With DFT (r2SCAN), we obtain for TlAsTeO6 (P-31c) a weighted surface energy γ̄ (Wulff shape) of 0.36 J m⁻², a percentage area of the main crystallographic form in the equilibrium habit of 56 %, a flatness of the crystal's equilibrium form of 3.3, an elongation of the Wulff shape of 1, a sphericity Ψ of the equilibrium particle shape of 0.75 and a formation energy ΔEf for a 5 nm crystallite of -1.086 eV atom⁻¹.

Calculations on GdMg11FeSi11O36 (Pm) with DFT (r2SCAN) yield a density of 4.48 g/cm^3, an energy relative to competing phases of 278 meV atom⁻¹ and a cohesive energy per atom of 5.79 eV atom⁻¹.

With DFT (r2SCAN), we obtain for AgZn2AlTe4 (silver zinc aluminum telluride) (I-42m) an atomic volume of 29.6 Å^3/atom.

Calculations on Bi14RuO24 (bismuth ruthenium oxide) (I-4) with DFT (r2SCAN) yield a calculated E_gap of 0.98 eV.

Calculations on Li3AlGeSe5 (Pna21) with hybrid DFT (HSE06) yield a calculated E_gap of 2.86 eV.

With DFT (r2SCAN), we obtain for Ag2ZnBr4 (silver zinc bromide) (Fd-3m) an atomic volume of 26.6 Å^3/atom.

With DFT (r2SCAN), we obtain for Zr3AuGa intermetallic (P42nm) a density of 8.84 g/cm^3, a cohesive energy per atom of 5.18 eV atom⁻¹ and a DOS(EF) of 0.876 per eV per atom.

With r2SCAN+rVV10, we obtain for hafnium oxysulfide (P4/nmm) a bulk elastic modulus of 192 GPa.